First-principles data

r²SCAN run on K2Au3S2I (R-3m) finished: magnetic moment = 0.00 μB per atom
HSE06 run on rhombohedral aluminum carbide finished: magnetic moment = 0.00 μB per atom
r²SCAN+rVV10 run on SnS (Ama2) finished: magnetic moment = 0.00 μB per atom
HSE06 run on boron nitride (BN) (No. 38) finished: magnetic moment = 0.00 μB per atom
r²SCAN+D4 run on AsP (No. 186) finished: magnetic moment = 0.00 μB per atom
r²SCAN run on Hf4Ni4Ga2SbAs (No. 82) finished: magnetic moment = 0.00 μB per atom
r²SCAN run on MnBe2Al4 (Cmcm) finished: magnetic moment = 0.21 μB per atom
r²SCAN run on antifluorite Li2Te (Fm-3m) finished: magnetic moment = 0.00 μB per atom
r²SCAN+rVV10 run on Mg4MnTe4S (No. 82) finished: magnetic moment = 0.00 μB per atom
HSE06 run on GeSiSe4 (No. 82) finished: magnetic moment = 0.00 μB per atom
r²SCAN+rVV10 run on HgB2Se2 (P-3m1) finished: magnetic moment = 0.00 μB per atom
r²SCAN+rVV10 run on KMgBi (No. 129) finished: magnetic moment = 0.00 μB per atom
r²SCAN+U run on nickel dichromate (NiCr2O7) (No. 176) (remark: the magnetic order is undecided) finished: magnetic moment = 0.00 μB per atom
r²SCAN run on GdMnNi4 (F-43m) finished: magnetic moment = 0.23 μB per atom
r²SCAN run on Cs2LiCu5Se6 (No. 134) finished: magnetic moment = 0.00 μB per atom
r²SCAN run on Cd4Te3S (No. 160) finished: magnetic moment = 0.00 μB per atom